Q: What does DD-PBE0 on HSE06 geometries give for Zr on Hf's site next to a vacancy of O in monoclinic HfO2 [P21/c] (charge +1, spin 1/2, on the O site with 3 Hf at a mean 2.08 Å, about C1 symmetry, nucleus: O with 4 Hf at 2.10 to 2.29 Å, 6.01 Å from the atom with the most spin)?
A: The ¹⁷O Fermi contact term is -12.7 MHz, the electron–nuclear dipolar coupling constant T for ¹⁷O (A∥ = A_iso + 2T) is -1.41 MHz, the oxygen-17 quadrupole coupling constant (QCC) is -1.04 MHz and the N↑ − N↓ in the atom's Voronoi cell is 0.010 electrons.